r²SCAN predicts that a neutral missing tin atom in Zr2CSn MAX phase (supercell size: 32 atoms, reference: pure elements) has an E_f of 2.4 eV. Tersoff (force field) gives a neutral Ge vacancy (site 1 of 2) in R8 Ge [R-3] (32-atom cell, from the pure elements) an E_f of 3.4 eV. SevenNet-l3i5 (machine-learned potential) gives a neutral missing nitrogen atom (site 1 of 2) in BN [#187] (boron-rich, 36 atoms/cell) (remark: doubtful: it includes the strain energy of another functional's geometry) an E_f of 4.0 eV. PET-OMat-S (machine-learned potential) gives a neutral missing selenium atom (site 4 of 10) in Hf2Ta2TiSe10 [#156] (supercell size: 45 atoms, reference: pure elements) (remark: doubtful: it includes the strain energy of another functional's geometry) an E_f of 2.8 eV. PET-OMat-S+D3(BJ) (machine-learned potential) gives a neutral missing sulfur atom (site 1 of 4) in ordered Cd0.25Zn0.75S [#156] (supercell size: 32 atoms, reference: pure elements) an E_f of 4.0 eV. MACE-MPA-0 (machine-learned potential) gives a neutral H interstitial in ferroelectric LiNbO3 [R3c] (40-atom cell, from the pure elements) an E_f of -0.9 eV. PBE predicts that a neutral missing scandium atom in ScTaO4 [#65] (supercell size: 24 atoms, reference: pure elements) has an E_f of 13.9 eV. PET-MAD-S 1.6 (machine-learned potential) predicts that neutral selenium on the tin site (site 3 of 4) in Sn2S2SeTe [#1] (supercell size: 24 atoms, reference: pure elements) (remark: doubtful: it includes the strain energy of another functional's geometry) has an E_f of 1.9 eV.